DFT results

compound; space group; method; formation energy per atom [eV/atom]
AlNbAs2Br2; P2/m; PBE+D3(BJ); -0.34